DFT results

According to r2SCAN, AlTi4N5 (I4/mmm) has a width of the hyperbolic range of photon energy of 0.10 eV, a chroma C* of 52, a lightness L* of 83, a redness a* of -2, a yellowness b* of 52 and a least plasma energy over polarisations of 3.42 eV.

At the r2SCAN level, Cd2B9N9 (P-6) shows a density of 3.37 g/cm³, an energy above competing phases of 15 meV/atom, a cohesive energy of 6.27 eV/atom and a states at Fermi level of 0.04 per eV per atom.